| compound | space group | system | method | remark | result |
|---|---|---|---|---|---|
| CaS3 | Pmm2 | - | r2SCAN meta-GGA | doubtful | DOS near E_F (about ±0.2 eV) 0.140 states/eV per atom |
| PbSi9 | I-4m2 | - | MACE-MPA-0 (machine-learned potential) | - | second-order elastic constant C44 36.35 GPa |
| W2TaTi | P4/mmm | - | DFT-LDA | - | volume per atom 15.7 Å3/atom |
| fluorite-type Sn2Pt | Fm-3m | - | r2SCAN meta-GGA | - | second-order elastic constant C44 25.70 GPa; ν (Hill average) 0.376; polycrystalline longitudinal sound velocity 3.709 km/s; polycrystalline transverse sound velocity 1.651 km/s; θ_D from elastic constants 196.1 K |
| tungsten diarsenide (WAs2) | I4/mmm | - | DFT (PBE) | - | volume per atom 18.9 Å3/atom |
| SnGeSiN4 | Pm | -3.6% biaxial strain in the (100) plane, other dimensions held | DFT (PBE) | doubtful | directionally averaged hole effective mass (harmonic mean) 2.356 mₑ |
| Ti2Zr2Si3Ge | Pm | (100) plane strained biaxially by -1.2% | DFT (PBE) | - | unit-cell parameter a 5.250 Å; lattice parameter b 3.664 Å; c 7.306 Å; theoretical density 5.471 g/cc; ⟨d_NN⟩ 2.547 Å; shortest Si nearest-neighbour distance 2.415 Å |
| NbHfS4 | P-3m1 | - | PBE+D3(BJ) | - | volume per atom 19.9 Å3/atom |
| In2Ga2As3P | P3m1 | +2% biaxial strain in the (10-10) plane | DFT (PBEsol) | - | strain energy per atom 7.177 meV atom⁻¹; mean in-plane normal stress in the tension-positive convention 2.401 GPa |
| Pt2Th | Fd-3m | lattice fixed to that of ThIr2 | MACE-MPA-0 (machine-learned potential) | - | G_VRH 57.74 GPa; modulus of elasticity (Hill average) 159.3 GPa; second-order elastic constant C11 270.0 GPa; second-order elastic constant C12 194.9 GPa; second-order elastic constant C44 77.07 GPa; ν (Hill average) 0.379 |
| Al3P2As | C222_1 | - | DFT (PBEsol) | - | volume per atom 21.2 Å3/atom |
| GeSi4C5 | P3m1 | - | HSE06@PBE | - | calculated direct band gap 4.034 eV |
| 4H-silicon | - | - | PET-OMat-S (machine-learned potential) | - | wavenumber of the lowest-lying optical phonon at the Brillouin zone centre (negative if imaginary) 97.99 1/cm |
| WHfO5 | Pmn2_1 | (100) plane strained biaxially by +1% | DFT (PBE) | - | calculated band gap E_g 1.02 eV |
| IrRu3O8 | P2/m | - | DFT (PBE) | - | shortest Ir nearest-neighbour distance 1.974 Å; longest Ir–X distance (X = first-shell neighbor) 2.006 Å |
| TaVS5 | C2/m | - | DFT (PBEsol) | - | DOS near E_F (about ±0.4 eV) 0.552 states/eV per atom |
| germanium monosulfide (GeS) | - | free-standing 2D crystal, lattice fixed to that of SnS | DFT-LDA | doubtful | directionally averaged hole effective mass (harmonic mean) 1.293 mₑ |
| LiPO3 | R3m | - | PBE+D3(BJ) | - | directionally averaged hole effective mass (harmonic mean) 2.384 mₑ; second-order elastic constant C11 54.59 GPa; second-order elastic constant C12 27.96 GPa; second-order elastic constant C13 -10.47 GPa; second-order elastic constant C33 16.98 GPa |
| Mo4W | I4/m | (100) plane strained biaxially by +1% | PET-OMat-S (machine-learned potential) | - | volume per atom 16.1 Å3/atom |
| NiCo2Fe | P4/mmm | (001) plane strained biaxially by +2.4% | SevenNet-0 (machine-learned potential) | - | volume per atom 10.4 Å3/atom |
| Al2TaTi | Amm2 | - | SCAN | - | calculated band gap E_g 0.00 eV |
| InGa3AlN5 | R3m | - | DFT-LDA | doubtful: it includes the strain energy of another functional's geometry | E_form -0.94 eV/atom |
| CaBaHf2O6 | Amm2 | on the lattice of CaPbHf2O6 | DFT (PBE) | doubtful | directionally averaged hole effective mass (harmonic mean) 1.391 mₑ |
| ZnNiSe2 | R-3m | (0001) plane strained biaxially by -1.6% | DFT (PBE) | - | strain perpendicular to the (0001) plane 1.639 % |